Relaxed structures from a DFT study of interstitial Mo in Ge4Se3S (P-1)

They can include metastable forms and reference structures, such as a clean host or a free molecule. Learned potentials proposed many of the starting structures, and made any amorphous part.

A periodic cell (Ge72MoS18Se54, charge -2), relaxed in r2SCAN+rVV10:
145
Lattice="7.2487 8.5952 -10.8559 7.1351 8.7137 10.8612 10.3895 -8.62 10.8881" pbc="T T T"
S 5.48 6.427 -7.042
Se 7.83 9.294 -6.991
Ge 7.863 6.76 -6.683
Ge 10.395 9.494 -6.726
Ge 7.539 4.64 -4.098
Ge 13.407 4.622 -4.069
Ge 10.035 7.599 -4.102
Ge 12.23 10.55 -3.996
Se 8.994 10.743 -3.896
Se 10.054 5.036 -3.827
S 12.386 7.959 -3.768
S 11.77 13.39 -3.78
Se 10.566 2.167 -1.677
Se 4.672 2.204 -1.614
Se 13.001 5.007 -1.594
Se 7.09 5.084 -1.602
Se 9.448 7.969 -1.618
Ge 13.914 1.642 -1.495
Se 11.946 10.734 -1.492
Ge 11.829 13.355 -1.478
Ge 8.054 1.834 -1.431
Ge 2.141 1.886 -1.41
Ge 6.944 7.63 -1.397
Ge 12.782 7.604 -1.441
Ge 9.409 10.537 -1.363
Ge 4.582 4.731 -1.33
Ge 10.476 4.683 -1.338
Ge 6.053 1.069 1.316
Ge 11.852 1.09 1.311
Ge 17.793 1.072 1.409
Ge 8.496 3.933 1.424
Ge 10.902 6.843 1.358
Ge 16.734 6.783 1.414
Ge 15.629 12.588 1.394
Se 11.671 3.634 1.521
Ge 14.232 3.922 1.494
Ge 13.298 9.711 1.478
Se 3.53 0.636 1.625
Se 9.365 0.737 1.602
Se 5.935 3.63 1.589
Se 8.396 6.495 1.617
Se 14.218 6.495 1.638
Se 15.269 0.749 1.676
Se 16.681 9.314 1.711
Se 10.78 9.374 1.681
Se 13.113 12.259 1.677
Se 15.562 15.112 1.693
Se 17.807 3.583 1.841
S 4.2 -2.283 3.817
S 10.001 -2.105 3.802
Se 12.229 0.726 3.847
Se 6.395 0.807 3.797
S 8.854 3.621 3.775
S 14.237 3.66 3.83
Se 5.654 6.3 3.822
S 13.728 9.341 3.846
S 7.877 9.362 3.828
S 3.265 3.345 3.85
Se 11.314 6.465 3.862
Se 16.04 12.24 3.896
Se 17.081 6.424 3.951
Ge 6.616 -1.972 4.089
Ge 12.362 -1.781 4.147
Ge 8.882 1.233 4.113
Ge 5.743 3.618 4.122
Ge 11.415 3.897 4.063
Ge 8.116 6.933 4.125
Ge 13.814 6.902 4.142
Ge 18.583 12.624 4.149
Ge 14.694 1.341 4.16
Ge 16.102 9.703 4.193
Ge 10.245 9.758 4.164
Ge 12.656 12.719 4.152
Ge 17.184 3.861 4.333
Ge 19.465 7.015 4.506
Ge 19.385 4.331 5.601
Mo 20.222 6.343 6.736
Ge 15.818 7.515 6.687
Ge 18.279 10.485 6.692
Ge 12.017 -3.922 6.836
Ge 14.484 -0.973 6.834
Ge 8.609 -0.949 6.79
Ge 10.942 1.839 6.791
Ge 16.86 1.755 6.798
Ge 13.455 4.785 6.783
Ge 7.426 4.876 6.846
Ge 9.899 7.579 6.756
Ge 12.343 10.557 6.755
Se 7.544 2.3 7.028
S 15.865 5.105 7.042
Se 12.424 8.02 7.024
S 20.651 10.892 7.024
Se 8.687 -3.519 7.06
Se 14.546 -3.524 7.064
S 16.873 -0.664 7.124
S 11.012 -0.595 7.121
Se 13.482 2.226 7.062
S 9.983 5.192 7.092
S 14.726 10.933 7.072
Se 18.277 7.977 7.303
Se 18.985 5.154 8.98
Se 21.184 7.829 8.967
Se 15.326 8.022 9.195
Se 9.413 8.076 9.249
Se 9.188 -6.455 9.26
Se 11.589 -3.491 9.336
Se 8.079 -0.622 9.268
Se 13.963 -0.623 9.329
Se 10.517 2.291 9.269
Se 16.46 2.252 9.289
Se 12.986 5.127 9.266
Ge 16.474 4.827 9.374
Ge 10.407 4.859 9.417
Se 7.163 5.135 9.358
Ge 11.422 -0.934 9.488
Ge 7.992 1.927 9.511
Ge 6.885 7.661 9.492
Ge 12.845 7.66 9.529
Ge 9.064 -3.913 9.561
Ge 13.933 1.935 9.569
Ge 18.87 7.496 9.902
Ge 20.109 3.984 12.246
Ge 14.252 4.095 12.241
Ge 15.338 -1.764 12.313
Ge 10.846 6.803 12.315
Ge 16.669 6.925 12.259
Ge 22.601 6.912 12.332
Ge 13.048 -4.679 12.419
Ge 11.959 1.052 12.395
Ge 17.747 1.116 12.368
Se 14.123 6.664 12.403
Se 11.75 3.596 12.513
Se 20.071 6.53 12.514
Se 17.582 3.667 12.553
Se 15.252 0.724 12.726
Se 12.886 -2.179 12.92
Se 14.524 4.121 14.745
S 12.34 0.762 14.808
Se 20.525 3.684 14.756
Ge 17.052 4.223 15.04
Ge 14.718 1.221 15.23
Ge 14.799 -1.007 16.509
Ge 16.892 1.951 17.632
Se 16.991 -0.589 17.831
S 19.266 2.372 17.972

A periodic cell (Ge72MoS18Se54, charge -1, atomic moments summing to 0.7 μB), relaxed in r2SCAN+rVV10:
145
Lattice="7.2487 8.5952 -10.8559 7.1351 8.7137 10.8612 10.3895 -8.62 10.8881" pbc="T T T"
S 5.489 6.41 -7.058
Se 7.824 9.295 -6.991
Ge 7.868 6.754 -6.701
Ge 10.373 9.513 -6.705
Ge 7.549 4.639 -4.1
Ge 13.427 4.618 -4.083
Ge 10.04 7.597 -4.111
Ge 12.27 10.501 -4.013
Se 9.012 10.772 -3.914
Se 10.068 5.043 -3.831
S 12.399 7.945 -3.774
S 11.772 13.408 -3.816
Se 10.564 2.183 -1.664
Se 4.683 2.191 -1.612
Se 13.012 5.004 -1.603
Se 7.11 5.077 -1.604
Se 9.465 7.983 -1.63
Ge 13.921 1.647 -1.496
Se 11.968 10.732 -1.515
Ge 11.85 13.346 -1.512
Ge 8.053 1.833 -1.431
Ge 2.149 1.878 -1.416
Ge 6.962 7.628 -1.417
Ge 12.812 7.586 -1.438
Ge 9.432 10.55 -1.379
Ge 4.603 4.721 -1.333
Ge 10.486 4.7 -1.338
Ge 6.037 1.039 1.321
Ge 11.849 1.068 1.307
Ge 10.911 6.818 1.349
Ge 17.792 1.084 1.411
Ge 8.51 3.878 1.444
Ge 16.736 6.783 1.405
Ge 15.649 12.592 1.377
Se 11.672 3.614 1.522
Ge 14.236 3.9 1.485
Ge 13.317 9.692 1.464
Se 3.519 0.667 1.636
Se 9.363 0.681 1.609
Se 5.947 3.576 1.637
Se 8.404 6.446 1.615
Se 14.223 6.475 1.636
Se 15.272 0.732 1.663
Se 16.668 9.324 1.69
Se 10.794 9.355 1.66
Se 13.138 12.242 1.661
Se 15.55 15.122 1.667
Se 17.785 3.596 1.856
S 4.15 -2.239 3.795
S 10.008 -2.188 3.806
Se 6.422 0.708 3.824
Se 12.227 0.694 3.839
S 8.873 3.556 3.791
S 14.26 3.626 3.82
Se 5.661 6.326 3.827
S 7.907 9.324 3.806
S 13.738 9.33 3.838
Se 10.174 12.284 3.848
S 3.238 3.387 3.862
Se 11.322 6.448 3.857
Se 16.055 12.254 3.886
Se 17.091 6.463 3.951
Ge 6.531 -1.878 4.11
Ge 12.374 -1.817 4.138
Ge 8.935 1.165 4.121
Ge 14.695 1.305 4.15
Ge 11.415 3.874 4.064
Ge 8.165 6.905 4.117
Ge 13.826 6.891 4.136
Ge 10.28 9.739 4.143
Ge 12.692 12.706 4.137
Ge 5.683 3.71 4.17
Ge 16.108 9.71 4.181
Ge 18.58 12.658 4.157
Ge 17.163 3.913 4.367
Ge 19.486 7.053 4.49
Ge 19.382 4.36 5.622
Mo 20.224 6.405 6.749
Ge 15.814 7.532 6.697
Ge 9.94 7.559 6.745
Ge 18.269 10.514 6.712
Ge 12.04 -3.921 6.834
Ge 8.636 -0.984 6.784
Ge 14.505 -0.988 6.82
Ge 10.963 1.823 6.787
Ge 16.875 1.752 6.777
Ge 7.492 4.843 6.832
Ge 13.463 4.778 6.769
Ge 12.359 10.545 6.757
Se 6.65 8.034 6.928
Se 8.712 -3.549 7.048
Se 13.502 2.217 7.045
Se 7.58 2.271 7.027
S 15.876 5.115 7.024
Se 12.45 8.004 7.035
S 20.645 10.885 7.026
Se 14.57 -3.541 7.063
S 16.894 -0.669 7.107
S 11.029 -0.611 7.114
S 10.02 5.169 7.086
S 14.739 10.929 7.07
Se 18.269 8.013 7.313
Se 19.007 5.165 8.942
Se 21.196 7.832 8.979
Se 9.2 -6.47 9.241
Se 15.34 8.013 9.21
Se 9.424 8.065 9.238
Se 11.606 -3.504 9.333
Se 8.106 -0.644 9.261
Se 13.987 -0.629 9.321
Se 16.48 2.248 9.266
Se 10.543 2.274 9.267
Ge 16.493 4.821 9.347
Se 7.186 5.115 9.336
Se 13.012 5.112 9.261
Ge 10.438 4.84 9.42
Ge 11.445 -0.947 9.482
Ge 8.017 1.905 9.511
Ge 13.952 1.931 9.547
Ge 6.906 7.636 9.502
Ge 12.864 7.639 9.541
Ge 9.075 -3.927 9.551
Ge 18.877 7.492 9.905
Ge 14.276 4.019 12.227
Ge 20.175 3.961 12.222
Ge 15.314 -1.764 12.282
Ge 11.93 1.076 12.338
Ge 17.805 1.074 12.344
Ge 10.82 6.838 12.281
Ge 16.682 6.866 12.278
Ge 22.61 6.9 12.316
Ge 13.017 -4.666 12.417
Se 11.767 3.615 12.516
Se 17.648 3.621 12.516
Se 20.082 6.505 12.5
Se 14.146 6.562 12.458
Se 15.274 0.73 12.662
Se 12.877 -2.153 12.908
Se 14.644 3.852 14.739
S 12.328 0.794 14.765
Ge 17.175 4.125 15.006
Ge 14.691 1.192 15.119
Ge 14.88 -1.043 16.598
Ge 16.905 1.963 17.618
S 19.269 2.368 17.963

A periodic cell (Ge72MoS18Se54, charge +1, atomic moments summing to 2.4 μB), relaxed in r2SCAN+rVV10:
145
Lattice="7.2487 8.5952 -10.8559 7.1351 8.7137 10.8612 10.3895 -8.62 10.8881" pbc="T T T"
S 5.489 6.383 -7.05
Se 7.859 9.321 -6.984
Ge 7.861 6.762 -6.726
Ge 10.364 9.468 -6.656
Mo 11.021 11.697 -5.399
Ge 10.058 7.643 -4.154
Ge 7.531 4.66 -4.125
Se 10.077 5.102 -3.873
Ge 12.498 10.321 -3.83
S 12.458 7.981 -3.747
Se 9.476 7.994 -1.664
Se 4.677 2.196 -1.616
Se 10.559 2.218 -1.646
Se 12.999 5.044 -1.638
Se 7.094 5.114 -1.634
Ge 6.939 7.66 -1.468
Se 11.941 10.812 -1.462
Ge 13.949 1.796 -1.434
Ge 2.146 1.867 -1.437
Ge 8.035 1.877 -1.433
Ge 4.573 4.741 -1.383
Ge 10.476 4.745 -1.369
Ge 11.756 13.361 -1.365
Ge 12.908 7.555 -1.336
Ge 9.418 10.487 -1.293
Ge 11.881 1.089 1.343
Ge 6.044 0.984 1.39
Ge 17.786 1.065 1.375
Ge 10.882 6.831 1.375
Ge 16.72 6.795 1.399
Ge 15.642 12.594 1.377
Ge 8.599 3.896 1.459
Ge 14.287 3.889 1.472
Ge 13.304 9.678 1.486
Se 9.389 0.67 1.629
Se 6 3.555 1.603
Se 11.709 3.62 1.634
Se 17.544 3.6 1.585
Se 8.368 6.44 1.592
Se 14.197 6.447 1.641
Se 16.635 9.338 1.649
Se 3.537 0.704 1.732
Se 15.3 0.66 1.664
Se 10.769 9.363 1.663
Se 13.136 12.225 1.667
Se 15.544 15.132 1.652
S 4.159 -2.244 3.809
S 9.993 -2.223 3.81
S 8.87 3.536 3.833
S 14.622 3.57 3.792
Se 5.421 6.444 3.783
S 7.854 9.302 3.794
S 13.729 9.318 3.842
Se 6.477 0.664 3.87
Se 12.29 0.72 3.853
Ge 5.431 3.992 3.884
S 19.878 4.084 3.928
Se 11.253 6.493 3.879
Se 17.128 6.468 3.898
Se 16.063 12.246 3.868
Se 10.161 12.263 3.867
Ge 6.544 -1.893 4.113
Ge 12.377 -1.828 4.146
Ge 8.987 1.094 4.121
Ge 14.79 1.209 4.143
Ge 11.282 3.934 4.139
Ge 17.26 3.906 4.128
Ge 7.976 6.888 4.074
Ge 13.784 6.884 4.137
Ge 10.236 9.707 4.148
Ge 16.12 9.697 4.144
Ge 12.687 12.671 4.154
Ge 16.819 1.775 6.644
Ge 6.201 -3.99 6.714
Ge 12.05 -3.989 6.749
Ge 8.679 -1.028 6.738
Ge 14.517 -1.018 6.714
Ge 10.996 1.779 6.734
Ge 7.537 4.752 6.738
Ge 13.428 4.777 6.732
Ge 15.747 7.599 6.749
Ge 18.234 10.563 6.726
Ge 9.87 7.583 6.756
Ge 12.339 10.557 6.752
Ge 19.123 4.918 6.902
Se 8.721 -3.582 7.005
Se 14.577 -3.57 7.008
S 16.909 -0.632 7.042
Se 13.512 2.216 7.02
Se 12.395 7.998 7.021
Se 18.273 8.016 7.037
S 11.06 -0.643 7.062
Se 7.666 2.175 7.089
Se 19.386 2.339 7.055
S 21.589 5.045 7.094
S 9.91 5.141 7.062
S 15.806 5.173 7.086
S 14.728 10.947 7.068
S 20.625 10.898 7.055
Se 9.214 -6.464 9.21
Se 11.623 -3.548 9.246
Se 14.018 -0.666 9.213
Se 10.583 2.232 9.239
Se 16.448 2.254 9.183
Se 6.997 5.115 9.223
Se 12.882 5.122 9.222
Se 9.43 8.03 9.247
Se 15.317 8.044 9.239
Se 21.217 7.964 9.173
Se 8.171 -0.707 9.251
Ge 11.485 -1.001 9.441
Ge 10.367 4.779 9.437
Se 18.719 5.168 9.366
Ge 9.109 -3.923 9.515
Ge 13.948 1.862 9.524
Ge 16.185 4.783 9.457
Ge 6.914 7.665 9.501
Ge 12.804 7.662 9.518
Ge 18.697 7.719 9.54
Ge 8.111 1.82 9.619
Ge 15.302 -1.756 12.145
Ge 14.247 3.99 12.192
Ge 11.917 1.108 12.312
Ge 17.796 1.065 12.321
Ge 20.147 3.989 12.264
Ge 16.708 6.841 12.301
Ge 22.581 6.84 12.339
Ge 10.822 6.856 12.312
Ge 12.833 -4.597 12.424
Se 12.773 -2.021 12.409
Se 15.273 0.745 12.53
Se 17.637 3.603 12.518
Se 11.732 3.674 12.454
Se 14.184 6.521 12.484
Se 20.054 6.524 12.527
S 12.307 0.807 14.658
Se 14.665 3.664 14.708
Ge 12.411 -1.771 14.935
Ge 14.652 1.126 15.015
Ge 11.351 4.033 14.952
Ge 17.187 4.064 15.004
Ge 14.434 -1.04 17.514
Ge 16.878 1.916 17.579
Se 16.938 -0.652 17.868
S 19.257 2.297 17.934

A periodic cell (Ge72MoS18Se54, charge +3, atomic moments summing to 2.5 μB), relaxed in r2SCAN+rVV10:
145
Lattice="7.2487 8.5952 -10.8559 7.1351 8.7137 10.8612 10.3895 -8.62 10.8881" pbc="T T T"
S 5.376 6.354 -6.958
Mo 9.769 7.893 -7.011
Ge 7.405 6.948 -5.961
Ge 10.421 10.187 -5.831
Ge 10.202 7.412 -4.22
Ge 7.591 4.605 -4.108
Ge 12.422 10.276 -4.047
Se 10.133 4.954 -3.849
S 12.508 7.912 -3.805
Se 9.529 7.904 -1.792
Se 11.916 10.826 -1.68
Se 10.596 2.137 -1.648
Se 4.703 2.167 -1.606
Se 13.051 5.023 -1.639
Se 7.153 5.059 -1.647
Ge 8.07 1.836 -1.429
Ge 13.949 1.808 -1.401
Ge 2.168 1.929 -1.413
Ge 12.919 7.541 -1.352
Ge 7.042 7.571 -1.443
Ge 11.756 13.412 -1.441
Ge 4.622 4.706 -1.329
Ge 10.553 4.656 -1.295
Ge 9.444 10.393 -1.331
Ge 11.874 1.046 1.328
Ge 10.876 6.811 1.335
Ge 16.736 6.874 1.337
Ge 5.978 0.986 1.429
Ge 17.725 1.054 1.397
Ge 8.489 3.881 1.421
Ge 14.366 3.928 1.418
Ge 13.341 9.728 1.433
Ge 15.729 12.723 1.454
Se 9.36 0.685 1.612
Se 15.219 0.699 1.634
Se 5.952 3.553 1.647
Se 11.832 3.586 1.608
Se 8.356 6.449 1.575
Se 14.22 6.484 1.602
Se 10.793 9.36 1.565
Se 16.639 9.415 1.635
Se 13.186 12.287 1.645
Se 17.728 3.597 1.687
Se 3.442 0.597 1.786
Se 15.688 15.273 1.849
S 4.311 -2.323 3.796
S 10.014 -2.237 3.78
Se 12.272 0.706 3.846
S 8.919 3.555 3.787
S 14.77 3.581 3.799
Se 5.439 6.511 3.847
Se 11.273 6.49 3.84
Se 17.137 6.528 3.848
S 7.851 9.333 3.755
S 13.723 9.354 3.797
Se 10.185 12.236 3.849
Se 6.436 0.686 3.892
Se 18.051 0.783 3.936
Se 16.084 12.299 3.908
S 3.167 3.645 3.971
Ge 12.378 -1.851 4.128
Ge 8.978 1.128 4.11
Ge 14.783 1.15 4.116
Ge 11.311 3.926 4.1
Ge 5.589 3.991 4.13
Ge 7.952 6.922 4.061
Ge 13.805 6.924 4.1
Ge 10.238 9.688 4.05
Ge 16.115 9.731 4.129
Ge 12.7 12.615 4.127
Ge 6.637 -1.855 4.153
Ge 17.151 3.984 4.154
Ge 19.666 6.919 4.154
Ge 16.775 1.833 6.617
Ge 9.963 7.519 6.617
Ge 6.26 -4.035 6.71
Ge 8.709 -1.056 6.715
Ge 14.385 -1.084 6.728
Ge 11.008 1.746 6.695
Ge 7.533 4.828 6.735
Ge 13.462 4.751 6.701
Ge 19.354 4.909 6.729
Ge 15.816 7.557 6.708
Ge 18.308 10.49 6.718
Ge 12.335 10.55 6.747
Ge 12.063 -4.014 6.767
Se 8.77 -3.596 7.024
S 16.855 -0.636 6.992
Se 7.584 2.221 6.96
Se 13.521 2.191 7.004
Se 19.337 2.279 7.006
S 9.946 5.126 7.019
S 15.851 5.134 7.044
Se 18.342 7.944 7.033
Se 12.45 7.982 6.976
S 14.738 10.929 7.041
Se 14.594 -3.603 7.054
S 11.088 -0.666 7.074
S 21.742 5.153 7.088
S 20.686 10.858 7.075
Se 16.465 2.204 9.149
Se 8.165 -0.671 9.22
Se 14.055 -0.69 9.23
Se 10.529 2.23 9.195
Se 7.037 5.124 9.242
Se 12.934 5.09 9.196
Se 18.821 5.066 9.221
Se 15.364 8.006 9.217
Se 9.402 8.062 9.195
Se 9.228 -6.452 9.271
Se 11.664 -3.556 9.268
Se 21.249 7.976 9.261
Ge 10.414 4.76 9.378
Ge 16.289 4.752 9.413
Ge 9.15 -3.911 9.543
Ge 11.523 -1.011 9.462
Ge 13.959 1.845 9.514
Ge 8.029 1.854 9.518
Ge 12.87 7.618 9.461
Ge 6.87 7.661 9.515
Ge 18.734 7.603 9.552
Ge 10.559 7.109 11.383
Ge 15.383 -1.812 12.237
Ge 14.284 3.988 12.228
Ge 20.186 3.97 12.238
Ge 11.924 1.108 12.267
Ge 17.796 1.077 12.284
Ge 16.694 6.851 12.262
Ge 13.011 -4.792 12.389
Ge 22.638 6.879 12.351
Se 12.891 -2.235 12.541
Se 15.278 0.733 12.484
Se 11.773 3.633 12.508
Se 17.663 3.617 12.478
Se 14.19 6.518 12.502
Se 20.113 6.499 12.502
S 12.367 0.723 14.64
Se 14.699 3.646 14.725
Ge 14.755 1.095 14.975
Ge 11.367 3.997 15.015
Ge 17.226 4.057 14.975
Ge 14.442 -1.008 17.616
Ge 16.883 1.932 17.636
Se 16.965 -0.622 17.9
S 19.272 2.281 17.969

A periodic cell (Ge72MoS18Se54, charge +4, atomic moments summing to 1.7 μB), relaxed in r2SCAN+rVV10:
145
Lattice="7.2487 8.5952 -10.8559 7.1351 8.7137 10.8612 10.3895 -8.62 10.8881" pbc="T T T"
S 5.521 6.312 -7.056
Se 7.781 9.2 -6.855
Ge 7.882 6.622 -6.711
Ge 9.865 9.556 -5.675
Ge 7.487 4.652 -4.084
Ge 10.201 7.552 -4.003
Se 10.09 5.11 -3.893
Se 4.233 5.012 -3.82
S 12.525 7.898 -3.793
Se 11.936 10.847 -1.938
Se 10.585 2.215 -1.666
Se 9.516 7.976 -1.685
Se 4.729 2.164 -1.571
Se 13.038 5.042 -1.615
Se 7.142 5.084 -1.578
Ge 11.785 13.367 -1.486
Ge 13.982 1.823 -1.371
Ge 2.195 1.856 -1.383
Ge 8.063 1.853 -1.433
Ge 6.935 7.62 -1.427
Ge 4.619 4.708 -1.315
Ge 10.527 4.734 -1.329
Ge 12.984 7.551 -1.286
Ge 9.482 10.478 -1.323
Ge 5.955 1.156 1.133
Ge 16.727 6.83 1.339
Ge 11.971 1.061 1.35
Ge 17.935 1.07 1.435
Ge 14.35 3.906 1.443
Ge 10.849 6.769 1.372
Ge 13.324 9.655 1.424
Ge 15.698 12.614 1.353
Se 13.166 12.205 1.536
Ge 8.383 3.842 1.586
Se 14.214 6.451 1.611
Se 10.785 9.331 1.57
Se 16.636 9.371 1.626
Se 15.437 0.641 1.726
Se 9.484 0.674 1.654
Se 11.808 3.593 1.655
Se 17.706 3.577 1.711
Se 8.326 6.407 1.666
Se 15.603 15.167 1.674
Se 3.634 0.866 2.036
Se 5.847 3.495 2.037
Se 6.637 0.584 3.714
S 10.046 -2.235 3.816
Se 12.371 0.702 3.845
S 14.768 3.565 3.819
S 7.904 9.329 3.797
S 13.716 9.329 3.792
Se 10.188 12.254 3.828
Se 16.058 12.257 3.848
S 4.194 -2.239 3.879
S 8.963 3.532 3.888
Se 11.256 6.496 3.863
Se 17.125 6.508 3.851
Ge 12.717 12.6 4.043
Ge 6.58 -1.981 4.127
Ge 12.435 -1.86 4.132
Ge 9.135 1.124 4.144
Mo 4.677 2.197 4.139
Ge 11.354 3.945 4.15
Ge 8.01 6.936 4.131
Ge 13.785 6.907 4.113
Ge 10.286 9.71 4.066
Ge 16.098 9.704 4.124
Ge 14.855 1.148 4.19
Ge 17.14 3.961 4.162
Ge 5.356 4.525 5.138
Ge 19.228 4.848 6.55
Ge 5.374 1.605 6.607
Ge 6.265 -4.01 6.738
Ge 8.766 -1.077 6.715
Ge 11.054 1.736 6.719
Ge 13.457 4.737 6.709
Ge 18.298 10.54 6.716
Ge 12.097 -3.989 6.802
Ge 14.529 -1.074 6.776
Ge 16.653 1.742 6.764
Ge 7.575 4.677 6.787
Ge 15.773 7.587 6.754
Ge 9.866 7.656 6.752
Ge 12.368 10.54 6.763
Se 8.777 -3.611 7.037
Se 7.725 2.159 7.019
S 9.857 5.165 7.001
S 21.664 5.285 7
Se 12.4 7.98 7.007
Se 18.309 8.001 7.032
S 11.122 -0.671 7.092
S 16.913 -0.658 7.111
Se 13.54 2.188 7.067
Se 19.218 2.273 7.061
S 15.829 5.146 7.065
S 14.751 10.944 7.07
S 20.683 10.884 7.103
Se 18.814 5.094 9.103
Se 8.216 -0.697 9.225
Se 10.559 2.252 9.208
Se 7.028 5.13 9.159
Se 12.884 5.11 9.189
Se 15.336 8.022 9.238
Se 9.266 -6.46 9.284
Se 11.669 -3.551 9.297
Se 14.06 -0.694 9.271
Se 16.442 2.233 9.256
Se 9.469 8.023 9.265
Se 21.248 7.982 9.263
Ge 10.369 4.78 9.423
Ge 16.287 4.784 9.422
Ge 11.532 -1.014 9.485
Ge 12.825 7.648 9.499
Ge 18.729 7.621 9.527
Ge 6.963 7.705 9.526
Ge 9.165 -3.92 9.561
Ge 8.109 1.813 9.629
Ge 13.942 1.843 9.586
Ge 15.329 -1.862 12.237
Ge 14.285 3.982 12.188
Ge 20.162 3.985 12.234
Ge 17.823 1.046 12.327
Ge 11.916 1.138 12.28
Ge 16.766 6.837 12.315
Ge 22.643 6.822 12.34
Se 11.757 3.686 12.449
Ge 10.891 7.01 12.448
Ge 12.991 -4.64 12.45
Se 12.827 -2.091 12.495
Se 17.655 3.597 12.481
Se 14.231 6.494 12.493
Se 20.101 6.523 12.505
Se 15.312 0.67 12.562
S 12.329 0.794 14.667
Se 14.696 3.67 14.708
S 13.267 -4.826 14.844
Se 15.832 -1.986 14.857
Ge 11.35 4.017 14.947
Ge 12.392 -1.634 14.961
Ge 14.702 1.143 15.043
Ge 17.238 4.052 14.978
Ge 14.426 -0.763 17.611
Ge 16.939 1.968 17.642
Se 16.959 -0.592 17.927
S 19.312 2.307 17.995

A periodic cell (Ge72MoS18Se54, charge +4, atomic moments summing to 1.7 μB), relaxed in r2SCAN+rVV10 with forces of up to 0.11 eV/Å left:
145
Lattice="7.2487 8.5952 -10.8559 7.1351 8.7137 10.8612 10.3895 -8.62 10.8881" pbc="T T T"
Se 7.981 9.247 -6.97
S 5.507 6.254 -6.913
Ge 7.873 6.747 -6.202
Ge 7.612 4.519 -4.07
Ge 13.44 4.592 -4.055
Ge 10.115 7.509 -4.127
S 6.735 7.762 -3.974
Se 10.123 4.965 -3.791
S 12.471 7.935 -3.788
Se 4.654 2.252 -1.665
Se 9.555 7.92 -1.681
Se 11.789 10.865 -1.685
Se 10.579 2.125 -1.564
Se 7.139 4.997 -1.618
Se 13.008 5.061 -1.557
Ge 7.036 7.539 -1.572
Ge 8.049 1.76 -1.377
Ge 13.906 1.84 -1.368
Ge 2.151 1.855 -1.415
Ge 4.624 4.799 -1.37
Ge 12.886 7.611 -1.404
Ge 9.29 10.434 -1.399
Ge 11.716 13.394 -1.426
Ge 10.499 4.671 -1.276
Ge 11.829 1.124 1.225
Ge 6.008 1.041 1.314
Ge 14.228 3.967 1.314
Ge 10.813 6.831 1.336
Ge 17.739 0.993 1.401
Ge 8.437 3.908 1.421
Ge 16.702 6.763 1.375
Ge 13.25 9.712 1.412
Ge 15.624 12.665 1.393
Se 5.908 3.583 1.637
Se 8.306 6.451 1.596
Se 10.718 9.376 1.617
Se 3.508 0.666 1.656
Se 9.393 0.656 1.7
Se 17.702 3.509 1.738
Se 11.746 3.628 1.674
Se 14.189 6.474 1.665
Se 16.651 9.279 1.696
Se 13.108 12.267 1.652
Se 15.526 15.132 1.924
Se 15.28 0.662 1.989
S 4.16 -2.265 3.846
Se 6.42 0.701 3.833
S 3.067 3.558 3.801
S 8.833 3.59 3.812
S 14.687 3.62 3.83
S 7.788 9.318 3.754
S 13.684 9.345 3.797
Se 10.146 12.214 3.833
S 10.134 -2.269 3.914
Se 12.232 0.774 3.851
Se 17.142 6.395 3.949
Se 11.192 6.531 3.859
Se 16.065 12.198 3.878
Ge 12.38 -1.72 4.053
Ge 3.31 1.157 4.149
Ge 5.45 3.972 4.132
Ge 17.013 3.958 4.051
Ge 7.883 6.899 4.091
Ge 10.169 9.656 4.115
Ge 6.516 -1.852 4.194
Ge 8.898 1.178 4.201
Ge 11.191 3.999 4.191
Ge 13.706 6.936 4.168
Ge 16.077 9.674 4.177
Ge 12.674 12.416 4.158
Ge 18.591 12.61 4.166
Ge 14.588 1.32 4.303
Ge 14.45 -1.594 5.721
Ge 17.338 1.98 5.74
Ge 5.117 1.769 6.703
Ge 10.88 1.78 6.749
Ge 12.389 10.484 6.719
Ge 11.929 -4.05 6.797
Ge 8.647 -1.045 6.753
Mo 15.281 0.7 6.769
Ge 7.535 4.779 6.773
Ge 13.403 4.846 6.766
Ge 19.339 4.89 6.772
Ge 9.866 7.582 6.79
Ge 15.764 7.582 6.812
Ge 18.261 10.509 6.8
Se 14.491 -3.702 6.916
Se 19.436 2.312 6.908
Ge 21.65 7.612 6.865
S 11.045 -0.634 7.021
S 15.791 5.125 7.033
Se 12.411 7.967 7.043
Se 8.716 -3.596 7.051
Se 7.593 2.216 7.051
S 9.922 5.154 7.073
S 21.701 5.189 7.102
Se 18.306 7.955 7.056
S 14.775 10.821 7.09
S 20.639 10.884 7.127
Se 13.345 2.313 7.227
Se 14.168 -0.615 8.885
Se 16.365 2.014 8.881
Se 8.177 -0.679 9.241
Se 10.492 2.244 9.232
Se 18.758 5.052 9.243
Se 9.19 -6.438 9.34
Se 11.644 -3.512 9.262
Ge 11.619 -0.938 9.327
Ge 16.222 4.584 9.326
Se 7.012 5.093 9.265
Se 12.882 5.122 9.256
Se 15.346 7.931 9.307
Se 9.457 8.017 9.29
Ge 10.351 4.79 9.438
Se 21.191 8.007 9.365
Ge 9.121 -3.873 9.546
Ge 8.012 1.857 9.548
Ge 18.658 7.606 9.546
Ge 6.956 7.621 9.553
Ge 12.818 7.628 9.563
Ge 14.143 1.645 10.003
Ge 15.371 -1.861 12.207
Ge 20.163 3.916 12.233
Ge 13.032 -4.742 12.338
Ge 11.919 1.043 12.347
Ge 17.827 1.047 12.266
Ge 14.297 3.951 12.293
Ge 16.738 6.842 12.337
Se 15.275 0.703 12.437
Ge 10.755 6.825 12.355
Ge 22.611 6.857 12.423
Se 12.848 -2.198 12.483
Se 11.788 3.579 12.539
Se 17.651 3.591 12.489
Se 14.236 6.484 12.576
Se 20.098 6.5 12.584
Se 15.745 -2.108 14.717
S 12.37 0.657 14.703
Se 14.724 3.613 14.773
Ge 12.505 -1.77 14.986
Ge 14.742 1.061 14.999
Ge 17.273 3.934 15.007
Ge 16.82 1.899 17.703
Se 16.927 -0.637 17.952
S 19.198 2.273 17.972
